Simulation summary

| Compound | Symmetry | System | Method | Remark | Result |
|---|---|---|---|---|---|
| W3Mo3Pt2 | P-4m2 | (001) in-plane biaxial strain of +1.2% | PET-OMat-S (machine-learned potential) | - | elastic strain energy 2.701 meV per atom; mean in-plane stress σ∥ (positive = tensile) 2.220 GPa |
| SrAg2IrF8 | P2/m | - | SevenNet-l3i5 (machine-learned potential) | doubtful: it relaxed to a cell whose proportions differ from the given one's by over 8% | min. optical phonon freq. at Γ (imag. as negative) -45.22 1/cm |
| FePt2Ge | Fm-3m | - | SevenNet-0 (machine-learned potential) | - | ΔHf -0.2 eV/atom |
| Pb3SnHg2Te6 | P3m1 | - | HSE06 hybrid DFT | doubtful: it includes the strain energy of another functional's geometry | ΔHf -0.3 eV/atom |
| Mg2Y2Rh4SnSi3 | P1 | - | DFT (PBEsol) | - | calculated Eg 0.0 eV |
| Cu2AuAl | P4/mmm | at the lattice parameters of Pd2AuAl | r2SCAN meta-GGA | - | average nearest-neighbor distance 2.683 Å; average Cu-site bond length (13 nearest neighbors) 2.829 Å |
| Zr3MnAl3Si2 | P-62m | - | r2SCAN meta-GGA | - | volume 17 Å³/atom |
| CeNiAlSn3 | Cmcm | - | MACE-MPA-0 (machine-learned potential) | - | modulus of rigidity (Hill average) 25.05 GPa; E_VRH 66.79 GPa; νH 0.333; polycrystalline longitudinal sound velocity 3.711 km s⁻¹; shear sound speed (polycrystalline) 1.856 km s⁻¹; θD^el 220.7 K |
| HfNbCoSi2 | C2/m | -3% biaxial strain in the (010) plane | PET-OMat-S (machine-learned potential) | - | volume 15 Å³/atom |
| Sb3Se3O | P63/m | - | OFR2 | doubtful | near-Fermi-level density of states (DOS, window half-width ≈ 0.4 eV) 0.277 states/eV per atom |
| Sc8AsPBi6 | Immm | (100) in-plane biaxial strain of +1% | DFT (PBEsol) | - | calculated Eg 0.0 eV |
| BaFeS2O8 | P-3m1 | under uniaxial strain of -1.5% in the [0001] direction | PBEsol+DMFT | - | largest long-lived d-shell local moment in the paramagnetic state 3.869 Bohr magnetons; largest equal-time local magnetic moment of any d shell 3.886 Bohr magnetons |